First-principles data

formula; case; theory; r(Si–N_leaving) [Å]; Si–F bond distance (new bond) [Å]; angle between the newly formed bond and the leaving-group bond [degrees]
the first intermediate in the aqueous cleavage of the Si-N bond of Si(NH2)3-NH2 (a cluster model of silicon nitride) by F⁻; "2 further explicit waters, etchant at 1 mol/L, associative path; at this point: adduct"; B3LYP-D4/C-PCM; 1.756; 1.802; 88